Relaxed structures from a DFT study of the gas-phase abstraction Cu(P(CH3)3)(acac) + NH2 → Cu(CH3C(O)CHC(CH2)O)(P(CH3)3) + NH3; acac: acetylacetonate

They can include metastable forms and fragments. Learned potentials proposed many of the starting structures.

The reactants' complex (8 C, 1 Cu, 18 H, 1 N, 2 O and 1 P atoms, doublet), relaxed in ωB97X-D3(BJ):
31
pbc="F F F"
Cu 0.575 0.065 -0.762
C 4.279 -0.47 1.323
H 4.536 -0.75 2.354
H 4.721 -1.198 0.625
H 4.716 0.513 1.089
C 2.785 -0.412 1.085
O 2.435 -0.073 -0.081
C 1.912 -0.733 2.149
H 2.358 -1.012 3.104
C 0.513 -0.718 2.061
C -0.308 -1.085 3.279
H -0.957 -1.939 3.03
H -0.965 -0.239 3.537
H 0.312 -1.341 4.148
O -0.164 -0.415 1.026
C -2.471 -0.924 -1.448
H -2.405 -1.442 -0.481
H -3.527 -0.789 -1.728
H -1.961 -1.538 -2.206
P -1.593 0.659 -1.313
C -2.598 1.609 -0.132
H -2.495 1.14 0.857
H -2.216 2.638 -0.067
H -3.659 1.633 -0.424
C -1.908 1.455 -2.915
H -2.987 1.523 -3.124
H -1.422 0.86 -3.701
H -1.473 2.465 -2.922
N 1.059 -0.08 -2.588
H 0.829 0.738 -3.145
H 2.075 -0.141 -2.627
